DFT results

1. ordered ZrSi1.5Ge1.5C (space group R3m): LDA (remark: doubtful: it includes the strain energy of another functional's geometry) ΔHf 0.20 eV/atom